optB88-vdW run on CuLi₄F₅ (No. 139) finished: N(E) within ~0.2 eV of EF = 0.070 states/eV per atom
LDA run on VSe₂, ultrathin sheet finished: N(E) within ~0.2 eV of EF = 0.815 states/eV per atom
GFN1-xTB (tight binding) run on 1T-NbSe₂, (0001)-plane biaxial strain: -3% finished: N(E) within ~0.2 eV of EF = 1.144 states/eV per atom, mean Fermi speed = 2.420 10⁵ m/s
TPSS run on ordered PtSi₀.₂₅Sn₀.₇₅ (No. 6) finished: N(E) within ~0.2 eV of EF = 0.268 states/eV per atom
PBE run on InSb (No. 123), lattice fixed to that of BiSb finished: N(E) within ~0.2 eV of EF = 0.618 states/eV per atom
PBEsol run on MoV₂TaSi₄ (No. 47), under an applied pressure of 4 GPa finished: N(E) within ~0.2 eV of EF = 0.637 states/eV per atom
PBE run on Ru₂PbCaO₆ (No. 121) finished: N(E) within ~0.2 eV of EF = 0.572 states/eV per atom, electron spin polarization in an energy window around EF = -38.74 %, maximum site-projected spin moment = 1.186 Bohr magnetons
PBEsol run on Ni₃Ti₃GeSi₂ (No. 189), lattice fixed to that of Ti₃Pt₃GeSi₂ finished: N(E) within ~0.2 eV of EF = 0.657 states/eV per atom
r2SCAN+rVV10 run on PdPt₃GeSi₃ (No. 6), lattice fixed to that of Pt₃NiGeSi₃ finished: N(E) within ~0.2 eV of EF = 0.234 states/eV per atom
WC run on Cu₂AgCo₂ (No. 12) finished: N(E) within ~0.2 eV of EF = 0.945 states/eV per atom, electron spin polarization in an energy window around EF = -66.30 %, maximum site-projected spin moment = 1.649 Bohr magnetons
PBEsol+SOC run on δ′-NbN (No. 194), (0001)-plane biaxial strain: +2% finished: N(E) within ~0.2 eV of EF = 0.236 states/eV per atom, mean Fermi speed = 4.539 10⁵ m/s
PBEsol run on SnIn₄Ag₃ (No. 6), [001] axis strained uniaxially by +2% finished: N(E) within ~0.2 eV of EF = 0.367 states/eV per atom, E_strain = 0.947 meV per atom, σ (uniaxial, tension positive) = 0.672 GPa